wurtzite Al0.67Sc0.33N with Be on 8.33% of the cation sites and O on 8.33% of the anion sites, stress-free, one quasi-random Al28Sc16Be4N44O4 cell, single domain by HSE06 (remark: not checked against measurements) -> piezoelectric tensor element e31 -0.64 C m⁻², piezoelectric tensor element e15 -0.20 C m⁻², piezoelectric modulus e31,f of a laterally clamped film -2.13 C m⁻²